Computed values

tetragonal Al₂Zr₂TeSe (space group P4mm) | PET-OMat-S (machine-learned potential) | V/N 22.2 Å³ per atom
BaZnGe2O6 (space group R-3) | r²SCAN | electron effective mass 0.40 m_0
AgCuHgSnTe4 (space group I-4), +1.5% uniaxial strain along [100] | BEEF-vdW | strain energy 0.548 meV atom⁻¹ | stress along the uniaxial loading direction (positive for tension) 0.354 GPa
hexagonal SrNiPdSi (space group P-6m2) | SCAN | calculated Eg 0.00 eV
BiSb3Te3 (space group R-3m) | rVV10 | ΔHf -0.12 eV/atom
tetragonal Nb₃WMo₄ (space group P4/mmm) | MACE-MPA-0 (machine-learned potential) | arithmetic mean of the Voigt and Reuss shear moduli 92.12 GPa | Young's modulus E in the Hill approximation 249.0 GPa | elastic stiffness coefficient c11 507.6 GPa | elastic stiffness coefficient c12 162.4 GPa | elastic stiffness coefficient c13 165.5 GPa | elastic stiffness coefficient c33 513.7 GPa
rhombohedral Ta₄Co₇Ag (space group R-3m), -3% [1-100] uniaxial strain, lateral dimensions fixed | MACE-MPA-0 (machine-learned potential) | strain energy 13.73 meV atom⁻¹ | stress along the uniaxial loading direction (positive for tension) -11.39 GPa
tetragonal MgPb₃S₂SeTe (space group I4mm) | PET-MAD-S 1.6 (machine-learned potential) | ΔHf -0.76 eV/atom
hexagonal CuCo₃ (space group P-6m2) | MACE-MPA-0 (machine-learned potential) | arithmetic mean of the Voigt and Reuss shear moduli 76.08 GPa | Young's modulus E in the Hill approximation 199.4 GPa | elastic stiffness coefficient c11 296.5 GPa | elastic stiffness coefficient c12 149.3 GPa | elastic stiffness coefficient c13 88.65 GPa | elastic stiffness coefficient c33 333.5 GPa
rhombohedral CoNi₂In₄ (space group R-3m) | r²SCAN | N(E) within ~0.2 eV of EF 0.584 states/eV per atom | spin polarisation of the electronic states near the Fermi level -17.21 % | largest single-site spin moment (m_max) 1.895 Bohr magnetons
tetragonal neptunium(IV) bromide (space group I4₁/amd), +2.25% (100) biaxial strain | optB86b-vdW+U+SOC | magnetization M 0.41 μ_B/atom
orthorhombic Sc₆CoZn₅ (space group Immm) | PET-OMat-S (machine-learned potential) | bulk modulus K 79 GPa
orthorhombic Rb₂Pt₃S₄ (space group Fmmm) | r²SCAN | calculated lowest direct bandgap 1.774 eV
InSb (space group Cmcm), +2% biaxial strain in the (100) plane | MS-PBEl (remark: doubtful) | strain energy 6.948 meV atom⁻¹
Cu4SrCS (space group P-6m2) | GGA-PBEsol | N(E) within ~0.2 eV of EF 0.235 states/eV per atom
orthorhombic Mn₂C (space group Pnnm), ferromagnetic alignment | OFR2 | N(E) within ~0.4 eV of EF 0.875 states/eV per atom | spin polarisation of the electronic states near the Fermi level 31.41 % | largest single-site spin moment (m_max) 2.012 Bohr magnetons